{"formula": "PtSr2NSb", "sg": "#123", "xc": "mBEEF", "DOS within ~0.4 eV of E_F [states/eV per atom]": 0.272}
{"formula": "MnSeF", "sg": "#156", "xc": "r2SCAN+rVV10", "DOS within ~0.4 eV of E_F [states/eV per atom]": 0.301, "spin polarisation in the vicinity of the Fermi level [%]": 97.95, "largest on-site spin moment [μB]": 4.115}
{"formula": "MnCd2SbO6", "sg": "#12", "xc": "HSE06 hybrid DFT", "remark": "not the ground state", "calculated largest spacing between adjacent energy levels near the Fermi level [eV]": 2.740, "calculated ε(lowest unoccupied) − ε(highest occupied) [eV]": 2.740, "largest on-site spin moment [μB]": 3.515}
{"formula": "In4NAs3", "sg": "#115", "case": "C replacing N, 1 in 4", "xc": "SOGGA", "remark": "doubtful: it includes the strain energy of another functional's geometry", "ΔE_sub [eV]": 2.26}
{"formula": "(0 1 0) PdK2S2 surface", "sg": "#36", "case": "5.7 Å film", "xc": "PET-MAD-S 1.6 (machine-learned potential)", "surface formation energy [J m⁻²]": 0.42}
{"formula": "(0 1 0) Sc3AsTe3 surface", "sg": "#11", "case": "3.9 Å film", "xc": "HSE06 hybrid DFT", "remark": "doubtful: this k-mesh is coarse for a metal", "VBM depth below vacuum [eV]": 5.66}
{"formula": "ordered Ba0.5Sr0.5Sn0.5Ge0.5N2", "sg": "#82", "xc": "SCAN", "remark": "doubtful: it includes the strain energy of another functional's geometry", "enthalpy of mixing ΔH_mix from the I-4 end members BaSrSn2N4 and BaSrGe2N4 [meV per atom]": 17.21}
{"formula": "Ni7Ge2Si", "sg": "#139", "xc": "PET-OMat-S (machine-learned potential)", "lowest ω_opt(Γ) (< 0 if imaginary) [cm^-1]": 117.3}
{"formula": "(1 0 1) PdRh2La2 surface", "sg": "#127", "case": "12.0 Å film", "xc": "rev-vdW-DF2", "E_vac − E_F [eV]": 3.05}
{"formula": "In4Ag2PdBa", "sg": "#166", "xc": "HSE06 hybrid DFT", "remark": "doubtful: it includes the strain energy of another functional's geometry", "ΔE_f [eV/atom]": -0.37}
{"formula": "WC-type WN", "case": "Se replacing N, 1 in 18", "xc": "r2SCAN meta-GGA", "lattice parameter a [Å]": 2.895, "unit-cell edge length c [Å]": 2.918, "avg. dopant–NN distance (6 neighbors) [Å]": 2.424, "relative change in volume per atom [%]": 4.003}
{"formula": "Cs2MnCl4", "sg": "C2/m", "case": "Cu substituting for Mn, 1 in 4", "xc": "DFT (PBEsol)", "net magnetic moment of the simulation cell (spin only) [μB]": 4, "largest on-site spin moment [μB]": 4.324}
{"formula": "InMnHfS3", "sg": "#63", "xc": "r2SCAN+rVV10", "remark": "not the ground state", "DOS within ~0.4 eV of E_F [states/eV per atom]": 0.288, "spin polarisation in the vicinity of the Fermi level [%]": -86.43, "largest on-site spin moment [μB]": 3.934}
{"formula": "Rh2FeTi3", "sg": "#123", "xc": "r2SCAN meta-GGA", "V/N [Å³/atom]": 14.1}
{"formula": "(1 1 0) Pt5TiMg4 surface", "sg": "#123", "case": "8.3 Å film", "xc": "r2SCAN+SOC", "E_vac − E_F [eV]": 4.21}
{"formula": "Mo2CeCSi2", "sg": "#123", "xc": "HSE03", "DOS within ~0.4 eV of E_F [states/eV per atom]": 0.683}
{"formula": "Mo2CaGe2C", "sg": "#123", "case": "neutral Ca-on-Mo antisite defect, 24-atom cell, from the pure elements", "xc": "HSE06 hybrid DFT", "remark": "doubtful: it includes the strain energy of another functional's geometry", "defect formation energy [eV]": 2.28}
{"formula": "(0 1 0) CuPt5 surface", "sg": "#65", "case": "11.6 Å film", "xc": "BEEF-vdW", "surface formation energy [J m⁻²]": 1.74}
{"formula": "NiPt3", "sg": "#187", "xc": "PBEsol+DMFT", "largest paramagnetic-state d-shell local moment at long times [μB]": 0.565, "largest instantaneous d-shell magnetic moment [μB]": 1.066}
{"formula": "ordered Mg0.25Cd0.125Hg0.625S", "sg": "#121", "xc": "HSE06 hybrid DFT", "calculated VBM–CBM gap [eV]": 1.38}
{"formula": "Nb5Ta4Ti", "sg": "#123", "xc": "r2SCAN meta-GGA", "V/N [Å³/atom]": 18.0}
{"formula": "(10-10) D019 Ir3Mo surface", "case": "4.7 Å film", "xc": "HSE06 hybrid DFT", "calculated VBM–CBM gap [eV]": 0.00}
{"formula": "Zr5Te4", "sg": "#87", "case": "In replacing Zr (12-fold site), 1 in 15", "xc": "DFT (PBEsol)", "ΔE_sub [eV]": 0.75}
{"formula": "AsOF", "sg": "#14", "case": "P replacing O, 12.5% P", "xc": "HSE06+D3(BJ)", "remark": "doubtful", "calculated largest spacing between adjacent energy levels near the Fermi level [eV]": 2.179}
{"formula": "Ti2HfTe6", "case": "Al replacing Ti in a sheet, 1 in 8", "xc": "r2SCAN meta-GGA", "E_vac − E_F [eV]": 5.12}
{"formula": "(0 0 1) marcasite-type NiSe2 surface", "case": "9.1 Å film", "xc": "DFT-LDA", "E_vac − E_F [eV]": 4.96}
{"formula": "ordered Ga0.4Al0.6N", "sg": "#119", "case": "neutral N vacancy (next to 4 Ga), 50-atom cell", "xc": "DFT (PBEsol)", "net magnetic moment of the simulation cell (spin only) [μB]": 1, "largest on-site spin moment [μB]": 0.040}
{"formula": "ordered In0.5Ga0.25Al0.25As", "sg": "#156", "case": "Ge replacing In (site 1 of 2), 1 in 8", "xc": "HSE06 hybrid DFT", "calculated largest spacing between adjacent energy levels near the Fermi level [eV]": 0.444, "calculated ε(lowest unoccupied) − ε(highest occupied) [eV]": 0.000}
{"formula": "Ta2NiF12", "sg": "#2", "xc": "r2SCAN+rVV10", "lattice parameter a [Å]": 4.928, "lattice parameter b [Å]": 5.335, "unit-cell edge length c [Å]": 8.636, "theoretical density [g/cc]": 5.570, "mean distance to the closest neighbouring atom [Å]": 1.908, "mean interlayer distance [Å]": 8.242}
{"formula": "SnFe2Ba3O9", "sg": "#123", "case": "Cr replacing Fe, 1 in 4", "xc": "r2SCAN meta-GGA", "remark": "doubtful: the run may have ended in a false, metastable or unconverged electronic or spin state", "DOS within ~0.4 eV of E_F [states/eV per atom]": 0.151, "spin polarisation in the vicinity of the Fermi level [%]": 85.73, "largest on-site spin moment [μB]": 3.802}
{"formula": "Co3Fe4", "case": "(001) thin film, about 10 Å thick ({100} on the underlying cubic axes), with Ru for the outermost Fe", "xc": "PBEsol+SOC", "E_vac − E_F [eV]": 4.87}
{"formula": "OsSbTe", "sg": "P21/c", "case": "(010) surface, 9.8 Å film", "xc": "DFT-LDA", "E_vac − E_F [eV]": 4.77}